Calculated properties

With optB88-vdW//rev-vdW-DF2, we obtain for the elementary step SiH4* → SiH3* + H* on Cl-covered Mo(110) with 5.3 preadsorbed Cl atoms per nm² (1.12 nm² surface supercell) (remark: the same calculation in rev-vdW-DF2 missed its lab check on clean surfaces' barriers; the layer rearranges into a higher form than its reference, and a lower one may exist; the clean surface's value is doubtful) a TS energy shift, covered minus clean surface, gas-referenced of 0.88 eV. Calculations on the reaction Ru(EtCp)(dmpd)* → Ru(CH3C(CH)CHC(CH2)CH3)(EtCp)* + H* on Ru(0001) precovered with 5.0 H per nm² (1.59 nm² cell, dmpd: 2,4-dimethylpentadienyl) with RPBE//rev-vdW-DF2 (remark: the search may have missed a lower arrangement of the layer) yield a TS energy shift, covered minus clean surface, gas-referenced of 0.16 eV. With RPBE//rev-vdW-DF2, we obtain for the reaction Rh(acac)3* → Rh(CH3C(O)CHC(CH2)O)(acac)2* + H* on Rh(111) precovered with 5.7 CO per nm² (1.57 nm² cell, acac: acetylacetonate) a TS energy shift, covered minus clean surface, gas-referenced of 1.14 eV.